DFT results

With rev-vdW-DF2, we obtain for MoO2Cl2 on B/Mo(110) at an B precoverage of 23.2 atoms/nm² (cell cross-section 1.12 nm^2) (remark: this method missed its lab check on clean surfaces; it may split as it lands) a change in adsorption energy relative to the clean surface (positive = weaker binding) of 3.16 eV.
With r2SCAN+rVV10//rev-vdW-DF2, we obtain for atomic H adsorbed on Ru(10-15) precovered with 1.8 acac per nm² (1.69 nm² cell, acac: acetylacetonate) (remark: the same calculation in rev-vdW-DF2 missed its lab check on clean surfaces; the clean surface's cell may differ in width) a change in adsorption energy relative to the clean surface (positive = weaker binding) of 0.02 eV.